{"formula": "GaF3(01-12) slab at its fivefold-coordinated site", "case": "ligand transfer F* + NbCl5 → Cl* + NbFCl4, which hands Cl to a top Ga atom (originally bonded to 5 F), 2.01 nm² cell", "xc": "ωB97M-V//r2SCAN+rVV10", "remark": "not checked against measurements", "energy of the lowest-energy bound state located relative to the separated reactants [eV]": -2.43}
{"formula": "amorphous HfO2 with 6.7 F per nm²", "case": "ligand transfer F* + SiHCl(CH3)2 → Cl* + SiHF(CH3)2, which hands Cl to a top Hf atom (originally bonded to 5 F and 1 O), 1.19 nm² cell", "xc": "RPBE//r2SCAN+rVV10", "remark": "not checked against measurements; one patch of a glass that a learned potential made; the surface is metastable, as it has a lower form", "energy of the lowest-energy bound state located relative to the separated reactants [eV]": -0.34, "ΔE from the most strongly bound state found to the isolated products [eV]": 0.31}
{"formula": "(0001) LaF3", "case": "ligand transfer F* + BCl3 → Cl* + BFCl2, which hands Cl to a top La atom (originally bonded to 9 F), 1.33 nm² cell", "xc": "RPBE//r2SCAN+rVV10", "remark": "not checked against measurements", "energy of the lowest-energy bound state located relative to the separated reactants [eV]": -0.69, "ΔE from the most strongly bound state found to the isolated products [eV]": 0.21}